{"formula": "Mg2GaPN4", "sg": "Pmn21", "xc": "the Bethe-Salpeter equation for an X-ray absorption spectrum (on r2SCAN's bands)", "X-ray absorption cross section at the first maximum of the phosphorus K edge from the Bethe–Salpeter equation [Mb]": 0.51}
{"formula": "Ca₃Ga₂P₄", "sg": "C2/c, #15", "case": "element: P, site: P2", "xc": "the Bethe-Salpeter equation for an X-ray absorption spectrum (on r2SCAN's bands)", "remark": "at one of P's 2 sites", "X-ray absorption cross section at the first maximum of the phosphorus K edge from the Bethe–Salpeter equation [Mb]": 0.18}
{"formula": "MgHgSn2P4", "sg": "I-4", "xc": "the Bethe-Salpeter equation for an X-ray absorption spectrum (on r2SCAN's bands)", "X-ray absorption cross section at the first maximum of the phosphorus K edge from the Bethe–Salpeter equation [Mb]": 0.25}
{"formula": "beryllium diphosphide", "sg": "C2/c, #15", "xc": "the Bethe-Salpeter equation for an X-ray absorption spectrum (on r2SCAN's bands)", "remark": "at one of P's 5 sites", "X-ray absorption cross section at the first maximum of the phosphorus K edge from the Bethe–Salpeter equation [Mb]": 0.30}
{"formula": "Cd2PCl2", "sg": "P21/c", "xc": "the Bethe-Salpeter equation for an X-ray absorption spectrum (on r2SCAN's bands)", "X-ray absorption cross section at the first maximum of the phosphorus K edge from the Bethe–Salpeter equation [Mb]": 0.41}
{"formula": "ZnGe(PO₄)₂", "sg": "C2/m, #12", "xc": "the Bethe-Salpeter equation for an X-ray absorption spectrum (on r2SCAN's bands)", "X-ray absorption cross section at the first maximum of the phosphorus K edge from the Bethe–Salpeter equation [Mb]": 0.86}